Simulation summary

YSc3Cu4 in Im-3m | GGA-PBE | DOS within ~0.4 eV of EF 0.806 states/eV per atom | shear modulus (VRH average) 37.66 GPa | polycrystalline Young's modulus (Hill) 98.08 GPa | ω_max(Γ) of the simulation cell 203.7 cm-1 | excess enthalpy over a mechanical mixture of Pm-3m YCu and Pm-3m ScCu 23.30 meV/atom
GeSiCSn in Pm, neutral Si self-interstitial (Si(i)), 24-atom simulation cell | vdW-DF-cx | DOS within ~0.4 eV of EF 0.220 states/eV per atom